Calculated properties

gaseous RuO(OH)2, name: dihydroxooxoruthenium
functional: ωB97M-V//ωB97X-D3(BJ)
remark: a ground state's spin is unsure
O 2p character of the orbital vacated on vertical ionization: 51 %
Ru 4d character of the orbital vacated on vertical ionization: 46 %
r$_{rms}$ of the orbital vacated on vertical ionisation: 1.3 Å

CsCl-type RuSi(110) slab with Ru/Si termination and a CH$_3$C adsorbate layer, 0.97 nm² cell
functional: r²SCAN+rVV10//rev-vdW-DF2
remark: not checked against measurements
mean reaction energy per adsorbate for forming the adlayer from CH$_4$(g) and H$_2$(g), at 1.0 nm⁻²: 2.13 eV
mean reaction energy per adsorbate for forming the adlayer from CH$_4$(g) and H$_2$(g), at 2.1 nm⁻²: 2.12 eV
mean reaction energy per adsorbate for forming the adlayer from CH$_4$(g) and H$_2$(g), at 3.1 nm⁻²: 2.14 eV
mean reaction energy per adsorbate for forming the adlayer from CH$_4$(g) and H$_2$(g), at 6.2 nm⁻²: 2.18 eV
mean reaction energy per adsorbate for forming the adlayer from CH$_4$(g) and H$_2$(g), at 7.2 nm⁻²: 2.18 eV
mean reaction energy per adsorbate for forming the adlayer from CH$_4$(g) and H$_2$(g), at 8.2 nm⁻²: 2.32 eV

CCC* → C2* + C* step on silicon-terminated C54-TiSi$_2$(111)
functional: rev-vdW-DF2
remark: not checked against measurements; the surface itself rearranges
reaction energy relative to isolated adsorbed species, without coadsorbate interactions: 0.14 eV

amorphous Si$_3$N$_4$ surface with 4.3 NH$_2$ nm⁻² and 4.3 NH nm⁻², reaction [C2H3O2]* + RuCpEt(CO)2 → [C2H3O2]Ru(C5H5)Et(CO)* + CO (RuCpEt(CO)2 = dicarbonyl(cyclopentadienyl)(ethyl)ruthenium) at a full inhibitor layer of acetic acid (bound by AcOH + NH2* → C2H3O2* + NH3; 4.3 per nm²), 1.16 nm² cell, gas at 10 Pa
functional: transition-state theory on HSE06-D3(BJ)//r²SCAN+rVV10
remark: not checked against measurements; from a constrained structure, not a true saddle; its edge-sharing tetrahedra may be unusually reactive; one patch of a glass that a learned potential made; the slab has a lower form; with estimated vibrations
log10(k/s⁻¹) from the adsorbed state at 250 °C: -12.1

orthorhombic diantimony triselenide, B$_{\mathrm{Sb}}$ defect, on the 4c site with 6 Se neighbours at a mean 2.95 Å, with the pure elements as reservoirs
functional: HSE06
remark: a lower state may be missing; not checked against measurements
formation energy (charge -2, Fermi level at VBM): 3.66 eV

wurtzite GaN (P63mc), interstitial Ar, in the lowest form on its migration path
functional: r2SCAN
remark: not checked against measurements
lowest principal value of the force dipole tensor at defect charge q = 0 (positive when it dilates the crystal): 17.8 eV
second-largest principal component of the elastic dipole tensor for charge state 0 (positive if the defect expands the lattice): 17.8 eV
largest eigenvalue of the defect force-dipole tensor at charge 0 (positive when the defect expands the lattice): 43.3 eV

the gas-phase dissociative electron attachment e⁻ + Hf(OiPr) → Hf + OiPr⁻
functional: B2GP-PLYP-D3(BJ)//ωB97X-D3(BJ)
remark: not checked against measurements; an atom's spin-orbit lowering may be too small
E$_{th}$ (thermochemical, 0 K): 3.65 eV

zinc monoselenide (ZnSe), Hf$_{\mathrm{Zn}}$ defect
functional: DD-RSH-CAM
remark: spin-orbit coupling matters here, and is left out; less sure for a partly filled d or f shell
(2+/+) double donor level above the valence band: 2.06 eV
(2+/+) double donor level below the conduction band: 1.02 eV
(+/0) donor level above the valence band: 2.88 eV
donor ionization energy (+/0): 0.20 eV

a shorted capacitor of polar (Pca21) Hf0.5Zr0.5O2 (001) between W(110) electrodes, 8 cation planes thick, ordered alloy, bcc W strained to fit the film, abrupt single-domain model, polarization counted from cubic fluorite, with 1/2 O removed and 1/2 F added for each outermost cation at its top interface, polarized toward the top interface
functional: TASK on r²SCAN+rVV10 geometries
remark: the same calculation in HSE06 missed its lab check
electron Schottky barrier height with polarization pointing away from the interface: 1.97 eV
n-type Schottky barrier with polarisation pointing towards the interface: 2.13 eV
hole injection barrier at the electrode from which the polarization points away: 3.38 eV
hole barrier Φ$_h$ at the interface with positive bound polarization charge: 3.21 eV

bond-breaking step CH$_2$* → CH* + H* on carbon-precovered iridium (111), 3.9 C nm⁻², 1.03 nm² cell
functional: harmonic transition-state theory on RPBE//rev-vdW-DF2
remark: the layer rearranges into a lower form than its reference; the search may have missed a lower arrangement of the layer
log10 k$_b$ (s⁻¹ per site, unit coverages) at 300 °C: 9.0

reactant complex of the gas-phase oxidative addition Pt(acac)2 + HCl → PtH(acac)2Cl, singlet; acac: acetylacetonate
functional: ωB97X-D3(BJ)
relative entropy at 298 K and 1 bar (vs. separated reactants): -104.7 J/(mol K)
q$_{Hirshfeld}$ (first reactant fragment): 0.07 e

gaseous GeMe3(acac), acac: acetylacetonato
functional: PBE0-D3(BJ)
shortest Ge-C bond length (center to ligand): 1.932 Å
maximum Ge-C distance between the central atom and its ligands: 1.949 Å
shortest Ge-O bond length (center to ligand): 1.851 Å
maximum Ge-O distance between the central atom and its ligands: 2.736 Å
IAO atomic charge at the Ge centre: 1.23 e
q$_{Bader}$(Ge), central atom: 1.83 e